Tl (P63/mmc): theory against experiment

Cohesive energy
- calculated, DFT-r2SCAN: 2.08 eV/atom
- calculated, r2SCAN+rVV10: 2.35 eV/atom
- lab: 1.88 eV per atom (0 K)
- lab: 182 kJ/mol, or 1.89 eV per atom (hcp)
- lab: 180.4 kJ/mol, or 1.87 eV per atom

Lattice constant a
- calculated, vdW-DF2: 3.765 Å
- calculated, DFT-HSE06: 3.559 Å
- calculated, r2SCAN0: 3.536 Å
- calculated, optB86b-vdW: 3.512 Å
- calculated, DFT-PBEsol: 3.491 Å
- calculated, DFT-r2SCAN: 3.54 Å
- calculated, r2SCAN+D4: 3.514 Å
- calculated, DFT (LDA): 3.407 Å
- calculated, PBE0: 3.552 Å
- calculated, DFT-PBE: 3.613 Å
- calculated, revPBE+D3: 3.496 Å
- calculated, r2SCAN+D3: 3.501 Å
- calculated, rev-vdW-DF2: 3.529 Å
- calculated, PBE+D3: 3.504 Å
- lab: 3.438 Å (α, hcp)
- lab: 3.457 Å (α, hP2)
- lab: 3.46 Å (hexagonal)

Longitudinal speed of sound
- calculated, DFT-r2SCAN: 1.87 km/s
- calculated, DFT-PBE: 1.769 km/s
- calculated, PBE+D3: 1.94 km/s
- calculated, vdW-DF-cx: 1.97 km/s
- calculated, AM05: 1.9 km/s
- calculated, SCAN: 1.87 km/s
- calculated, optB86b-vdW: 1.93 km/s
- calculated, DFT (LDA): 2.06 km/s
- calculated, BLYP: 1.53 km/s
- calculated, MS2: 1.98 km/s
- calculated, r2SCAN+D3: 1.95 km/s
- calculated, OFR2: 1.92 km/s
- calculated, r2SCAN+rVV10: 1.98 km/s
- calculated, DFT-PBEsol: 1.938 km/s
- lab: 1630 m/s, or 1.63 km/s (hcp)

C13
- calculated, r2SCAN+D3(BJ): 29.63 GPa
- calculated, DFT-PBEsol: 29.74 GPa
- calculated, r2SCAN+rVV10: 30.2 GPa
- calculated, HSE06+D3: 33.8 GPa
- calculated, r2SCAN+D3: 29 GPa
- calculated, DFT-r2SCAN: 26.7 GPa
- calculated, DFT-HSE06: 23.6 GPa
- calculated, HSEsol: 32 GPa
- calculated, r2SCANh: 26.2 GPa
- calculated, optB88-vdW: 24 GPa
- calculated, LAK: 14.9 GPa
- calculated, B3LYP: 17.5 GPa
- calculated, vdW-DF2: 15.7 GPa
- calculated, DFT (LDA): 36.3 GPa
- lab: 29.9 GPa (hexagonal, single crystal, 298 K)
- lab: 29 GPa (hexagonal, single crystal, 298 K, adiabatic)
- lab: 28.96 GPa (alpha, hcp, single crystal, 295 K, adiabatic)